Calculated properties

Within r²SCAN+rVV10, a free-standing (010) film of 6 cation layers cut from monoclinic (P21/c) Hf0.5Zr0.5O2 (Hf and Zr in alternate planes, with 2 HCl taken up on each face per 27 Å² cell) (remark: not checked against measurements) is found to have a change from the bulk in the spacing between cation layers 1 and 2 (counted from the surface, mean of both faces) of -0.3 %, a change from the bulk in the spacing between cation layers 2 and 3 (counted from the surface, mean of both faces) of 0.3 % and a change from the bulk in the spacing between cation layers 3 and 4 (counted from the surface, mean of both faces) of 0.0 %.

Within r²SCAN+rVV10, a substrate-free HfO2 film 5 cation layers thick, cut parallel to the (-111) plane of the monoclinic P21/c crystal (each surface carrying 1 added H2O per 44 Å²) (remark: not checked against measurements) is found to have a change from the bulk in the spacing between cation layers 1 and 2 (counted from the surface, mean of both faces) of 0.1 % and a change from the bulk in the spacing between cation layers 2 and 3 (counted from the surface, mean of both faces) of 0.1 %.

a free-standing (001) film of 10 cation layers cut from α-PbO2-type (Pbcn) TiO2 (indexed on a 4.5 × 5.5 × 4.9 Å cell, bare) was studied in r²SCAN+rVV10 (remark: this method missed its lab check), where its change from the bulk in the spacing between cation layers 1 and 2 (counted from the surface, mean of both faces) equals -3.2 %, its change from the bulk in the spacing between cation layers 2 and 3 (counted from the surface, mean of both faces) equals 2.0 %, its change from the bulk in the spacing between cation layers 3 and 4 (counted from the surface, mean of both faces) equals -0.9 %, its change from the bulk in the spacing between cation layers 4 and 5 (counted from the surface, mean of both faces) equals 0.5 % and its change from the bulk in the spacing between cation layers 5 and 6 (counted from the surface, mean of both faces) equals -0.4 %.

a free-standing (112) film of 12 cation layers cut from tetragonal (P42/nmc) ZrO2 (indexed on a 3.6 × 3.6 × 5.2 Å cell, bare) was studied in r²SCAN+rVV10 (remark: this method missed its lab check), where its change from the bulk in the spacing between cation layers 1 and 2 (counted from the surface, mean of both faces) equals -16.2 %, its change from the bulk in the spacing between cation layers 2 and 3 (counted from the surface, mean of both faces) equals 9.7 %, its change from the bulk in the spacing between cation layers 3 and 4 (counted from the surface, mean of both faces) equals -1.6 %, its change from the bulk in the spacing between cation layers 4 and 5 (counted from the surface, mean of both faces) equals 0.3 %, its change from the bulk in the spacing between cation layers 5 and 6 (counted from the surface, mean of both faces) equals 0.1 % and its change from the bulk in the spacing between cation layers 6 and 7 (counted from the surface, mean of both faces) equals -0.2 %.